(111) superlattice composed of the perovskites SrZrO₃ and BaZrO₃, 1 and 1 cation planes in turn, stress-free, space group Pmn21, pseudocubic axes a ≤ b ≤ c, single domain at 0 K and fixed strain | LDA (remark: not checked against measurements; the cell is polar, so this may be a frozen ferroelectric's response) | lowest eigenvalue of ε(0) 33.1 | middle principal value of the diagonalised static permittivity tensor 37.4 | static relative permittivity ε_r (maximum principal value) 40.6